Simulation summary

Task: estimate the PBEsol result for the band of the O-C stretch of CH2 bonded to C and O (mixed with the C-C stretch of CH3 bonded to C; 2 modes per cell) at the reacting site after the step O-H* + Si(OEt)4 → O-Si(OEt)3* + EtOH on amorphous InGaZnO4 with 6.9 OH per nm² (1.2 nm² cell) (remark: not checked against measurements; one small patch, and a learned potential made the glass; the product may have lower forms).
Answer: infrared intensity I⊥ (per cell, field perpendicular to the surface plane) 53 km/mol

Task: estimate the r2SCAN result for an O atom (bonded to 3 Ga; 2.92 Å from the defect) at an O vacancy holding one H (charge -1; as H on metal; the missing O was bonded to 3 Ga; nearest metals Ga at 1.8 Å, Ga at 1.8 Å, Ga at 2.6 Å, Ga at 3.4 Å and Ga at 3.5 Å) in In-Ga-O in the amorphous phase (In:Ga at. ratio 1:5) (remark: such values missed their lab check; a learned potential made the glass; metals trap two of the electrons, and in HSE06 such forms are almost never as stable as charge +1; includes a lasting rearrangement of the glass).
Answer: nuclear quadrupole coupling constant C_Q of ¹⁷O 5.72 MHz and quadrupolar asymmetry parameter ηQ 0.52

Q: What does ωB97M-V/SMD//B3LYP-D4 with no outer waters give for aqueous [Mo(C6H4O2)(H2O)4]⁺ (octahedral, quartet, ligand bound by 2 phenolic O; ligand, in any protonation state: catecholate) (remark: a structure keeps a stray imaginary mode)?
A: The Mo–O (ligand phenolic) Wiberg bond order is 0.59, the lowest Mo–O(H2O) WBI is 0.28 and the max. WBI(Mo–OH2) is 0.33.

Q: What does HSE06//r2SCAN+rVV10 give for Ge(110), with one H on each top Ge atom, after adsorbing 4.4 HCl per nm² (1.36 nm² cell) (remark: a rebuilt layer, which a real surface needn't reach; r2SCAN+rVV10 missed its lab check on level shifts)?
A: The surface-modification-induced change in vacuum level relative to the electrostatic potential at the slab center is 1.02 eV.

Q: What does r2SCAN-D4//ωB97X-D3(BJ) give for dissociative electron ionization of gas-phase W(CO)5(thf) in which the charge goes to the released oxolane, with neutral W(CO)5 and 2 outgoing electrons (thf: tetrahydrofuran) (remark: not checked against measurements)?
A: The thermodynamic threshold energy at 0 K is 10.23 eV.

Q: What does TASK on r2SCAN geometries give for InGaZnO4 (R3m) with Si on 4% of the Ga sites (4.9×10²⁰ cm⁻³) (crystal with Ga and Zn in separate layers, periodic array of neutral dopants, at the undoped r2SCAN lattice, no spin-orbit coupling) (remark: the same calculation in HSE06 missed its lab check)?
A: The theoretical doping-induced band gap change between the host-like band edges is -0.022 eV.

Q: What does r2SCAN on r2SCAN+rVV10 geometries give for a Cl atom (bonded to 3 Pd of the surface) of the adsorbed product of the step WCl5 → WCl4* + Cl* on clean (111) surface of palladium (adsorbed at an areal density of 0.95/nm²) (remark: the product may have lower forms)?
A: The initial-state Bader charge of Cl (no core hole) is -0.39 e, the Bader charge of Cl with the core hole (hole charge included) is 0.01 e and the ΔN_Bader of the adsorbate (core-hole state minus ground state, overestimates charge transfer) is 0.68.

Task: estimate the LAK on r2SCAN geometries result for AlP (F-43m) with a substitutional silicon concentration of 1.5×10²¹ cm⁻³ (6.25% of the aluminum sublattice) (non-SOC calculation, ordered array of neutral impurities, host at its undoped r2SCAN lattice constants) (remark: the same calculation in HSE06 missed its lab check).
Answer: theoretical doping-induced band gap change between the host-like band edges -0.041 eV

Q: What does ωB97M-V/SMD//B3LYP-D4 give for the aqueous cleavage of the Ge-F bond of Ge(OH)3-F by HF with H3O⁺ (associative mechanism, not the lowest pathway located, 3 additional explicit waters, preformed etchant complex at 1 mol/L) (remark: this method missed its lab check)?
A: The ΔG‡ at 25 °C (maximum rise in G from the reactants or any prior minimum) is 39.5 kJ/mol.

Task: estimate the HSE06-D3(BJ) on r2SCAN+rVV10 geometries result for a bilayer of α-In2Se3-type Al2Te3 (fourfold side down) sliding from AbBcA BaAcB to AbBcA CbBaC stacking (sites lettered from the bottom, anions in capitals) (remark: not checked against measurements; rough, as the gap is nearly or fully closed).
Answer: electrostatic potential step change (top − bottom, in vacuum) 5.0 mV and switchable 2D sheet polarization (half the size of the change in dipole per area normal to the plane) 0.022 pC/m

Q: What does LAK ΔSCF on r2SCAN geometries give for a Zn atom (neighbours O at 1.92, 2.12, 2.23 and 2.32 Å; H at 1.66 Å; nearest metal Ga at 2.90 Å; 1.66 Å from the defect) at interstitial H (charge -1; as H on metal; nearest metals Zn at 1.7 Å, Ga at 1.7 Å, Ga at 3.2 Å, Ga at 3.3 Å and Ga at 3.4 Å) in Ga-Zn-O in the amorphous phase (Ga:Zn at. ratio 2:1) (remark: not checked against measurements; a learned potential made the glass; usually not the lowest form at this charge; includes a lasting rearrangement of the glass; without the cell's charged background, about 0.2 eV higher per unit of positive charge)?
A: The ΔEB(Zn 2p) with respect to the pristine-film Zn average is 0.47 eV.

Task: estimate the r2SCAN on r2SCAN+rVV10 geometries result for an N atom (in Cl3H5HfN3Ti; bonded to 2 H and Hf; donating an H bond to N) of the adsorbed product of the step Hf-N-H* + TiCl4 → Hf-N-TiCl3* + HCl (earlier: HfCl4 binds at N-H and loses Cl as HCl, then NH3 replaces the grafted group's Cl with NH2, releasing HCl (three times)) on β-Si3N4(0001) surface with 6.0 NH2 and 6.0 NH groups per nm² (adsorbed at an areal density of 0.67/nm²) (remark: the product may have lower forms).
Answer: initial-state Bader charge of N (no core hole) -1.44 e, Bader charge of N with the core hole (hole charge included) -1.29 e and ΔN_Bader of the adsorbate (core-hole state minus ground state, overestimates charge transfer) 0.20

Task: estimate the RPBE//r2SCAN+rVV10 result for the reaction OH* + tBuOH → OtBu* + H2O (surface group's replacement) on low-cristobalite SiO2(101) carrying 4.9 single (Q³) SiOH groups per 100 Å² (A_cell = 1.63 nm²) (remark: not checked against measurements).
Answer: Ea (from the adsorbed state) 1.99 eV, ΔETS (vs. separated reactants) 1.65 eV and ΔE‡_rev (adsorbed products → TS) 1.60 eV

Task: estimate the r2SCAN+rVV10 result for layered hexagonal (held flat) ZnO with Sc on 12.5% of the cation sites and compensating vacancies on 6.25% of the cation sites (stress-free, one quasi-random Zn39Sc6O48 cell) (remark: not checked against measurements).
Answer: energy difference from the wurtzite phase, E − E_wurtzite 38.7 meV per formula unit

Task: estimate the r2SCAN with semicore states result for an O atom (bonded to 1 In and 2 Ga at 1.85 to 2.27 Å) in non-crystalline In–Ga–Zn oxide with [In]:[Ga]:[Zn] = 3:2:1 (sample 7, generated by quenching, no defect introduced) (remark: such values missed their lab check; a learned potential made the glass).
Answer: nuclear quadrupole coupling constant C_Q of ¹⁷O 2.87 MHz

Task: estimate the r2SCAN+rVV10 result for one NH3 molecule in As2Se3 in non-crystalline form (transition state at a single cell's bottleneck: centre to nearest atom of the empty glass 2.41 Å, shortest guest–glass separation H···Se 2.35 Å) (remark: a learned potential made the glass; a lower path may be missing).
Answer: overall charge on the molecule by Bader partitioning 0.04 e, r_max (longest bond in the molecule) 1.024 Å, largest single-atom displacement of the glass network 0.68 Å and strain energy E_strain of the host glass 0.61 eV